[SevenNet-l3i5 (machine-learned potential)] La3NOS2 [C2/m], Br substituting for S (6-fold site), 1 in 8: substitution energy E_sub = 0.2 eV
[MACE-MPA-0 (machine-learned potential)] Ta₂AgCuAl₂ [Pm, monoclinic], Ta-site W (WTa) (next to 2 Ag, 7 Al, 3 Cu and 4 Ta), site fraction 1/12: substitution energy E_sub = 0.6 eV
[r2SCAN+SOC] Zr₂Ni₃CuGa₂ [P3m1, trigonal], Ga-site Pb (PbGa) (next to 3 Cu and 3 Ni), site fraction 1/8 (remark: doubtful: it includes the strain energy of another functional's geometry): substitution energy E_sub = 1.4 eV
[MACE-MPA-0 (machine-learned potential)] CaSc₂O₄ [Cmcm, orthorhombic], Ca-site In (InCa), site fraction 1/6: substitution energy E_sub = 4.3 eV
[r2SCAN+SOC] TaSi₂ [P3₁12, trigonal], Si-site Ti (TiSi), site fraction 1/18: substitution energy E_sub = 0.8 eV
[DFT-r2SCAN] Ti₄Mo₃Al₉ [P4/mmm, tetragonal], Ti-site vanadium (site 2 of 3), site fraction 1/8: substitution energy E_sub = 0.4 eV
[SCAN] Ba₂TiSnO₆ [Fm-3m, cubic], Ba-site Pb (PbBa), site fraction 1/8 (remark: doubtful: it includes the strain energy of another functional's geometry): substitution energy E_sub = 4.6 eV
[PET-OMat-S (machine-learned potential)] CuMnRhSe₄ [Imma, orthorhombic], Se-site As (AsSe) (next to 1 Cu, 2 Mn and 1 Rh), site fraction 1/16 (remark: not the ground state): substitution energy E_sub = 0.7 eV
[DFT-HSE06] AgCd2TlS4 [I-42m], Cl substituting for S, 1 in 16 (remark: doubtful: it includes the strain energy of another functional's geometry): substitution energy E_sub = 0.0 eV
[PET-OMat-S (machine-learned potential)] CoNi₄Si₁₀ [C2/m, monoclinic], Si-site Sb (SbSi) (site 1 of 5), site fraction 1/30: substitution energy E_sub = 1.7 eV
[MS-PBEl] Co6SiGe2 [P-62m], As substituting for Ge, 1 in 6 (remark: doubtful: it includes the strain energy of another functional's geometry): substitution energy E_sub = 0.0 eV
[DFT-r2SCAN] Au₄In₃SnSb₄ [Cm, monoclinic], In-site Ga (GaIn) (next to 4 Au, 3 Sb and 3 Sn), site fraction 1/9: substitution energy E_sub = 0.2 eV
[DFT-PBEsol] Y2CuAs2 [P63/mmc], Lu substituting for Y, 1 in 12: substitution energy E_sub = 0.3 eV
[PET-OMat-S (machine-learned potential)] chalcopyrite AgInTe₂, Ag-site Gd (GdAg), site fraction 1/8: substitution energy E_sub = -1.4 eV
[PET-OMAD-S (machine-learned potential)] 2H-TaS₂, Ta-site Mo (MoTa), site fraction 1/8 (remark: doubtful: it includes the strain energy of another functional's geometry): substitution energy E_sub = 0.5 eV
[DFT-PBEsol] PtAg2Cu3 [Cm], Au substituting for Pt, 1 in 9: substitution energy E_sub = 0.4 eV
[r2SCAN+SOC] NaHf2N3 [P-3m1], K substituting for Na, 1 in 4: substitution energy E_sub = 0.8 eV
[DFT-HSE06] Hf2TlC [P63/mmc], In substituting for Tl, 1 in 8: substitution energy E_sub = -0.3 eV
[r2SCAN+D3(BJ)] Ga7AlN5P3 [P3m1], As substituting for N (site 5 of 5), 1 in 15: substitution energy E_sub = 1.6 eV
[DFT-HSE06] Cs₂SnSb₂ [C2/c, monoclinic], Sb-site Bi (BiSb), site fraction 1/12: substitution energy E_sub = 0.2 eV
[SevenNet-l3i5 (machine-learned potential)] Ca₃SiO [Imma, orthorhombic], Ca-site In (InCa) (11-fold site), site fraction 1/18: substitution energy E_sub = 1.5 eV
[DFT-HSE06] Mg2CuGaSe4 [I-42m], Cl substituting for Se, 1 in 20: substitution energy E_sub = 0.6 eV
[DFT-PBEsol] enargite (Cu₃AsS₄), As-site Mo (MoAs), site fraction 1/4: substitution energy E_sub = -0.9 eV
[DFT-r2SCAN] GaP, P-site Bi (BiP), site fraction 1/16: substitution energy E_sub = 1.8 eV